Formula; Case; Functional; Remark; log10(k_rev/s⁻¹) with zero-point energy correction at 125 °C; log10(k_rev/s⁻¹) with zero-point energy correction at 400 °C
a Si dangling bond (backed by three O) near the interface of SiO2 on Si0.5Ge0.5(001) strained to Si; 3.6 Å into the amorphous SiO2 from interface 2, total charge 0, reaction: Si-H + NH3 → Si-NH2 + H2; RPBE + transition-state theory with a kT/h prefactor; "one path at one site in one model; the products have a lower arrangement; not checked against measurements"; -6.3; 1.8
near-interface O vacancy in HfO2/SiO2/strained Si0.5Ge0.5(001) (in-plane lattice constant of Si); 0.3 Å into the Si0.5Ge0.5 from interface 1, the upper (001) face of Si0.5Ge0.5 against SiO2, total charge 0, reaction: Si-Si + H2O → Si-OH + H-Si; HSE06 + transition-state theory with a kT/h prefactor; "one path at one site in one model; not checked against measurements"; -6.8; 1.5